{"compound": "pristine Rh(111)", "system": "surface Rh atom (bonded to H and 9 Rh, and to Si of the adsorbate; 0.1 Å above the adsorbate-free surface's top heavy atom; one of 4 alike) beside reacted Si2H6 (split into H2Si2 (on Rh) and 4 × H (on Rh)), coverage 1.01 per nm²", "method": "PBEsol ΔSCF on r2SCAN+rVV10 geometries", "remark": "its lab check passed, but had no case like this; other products may be lower", "Rh 3d5/2 core-level binding energy (CLBE, Fermi-level reference, aligned to one measured peak) [eV]": 306.96, "Rh 3d5/2 chemical shift referenced to the substrate's own Rh 3d5/2 line [eV]": -0.26}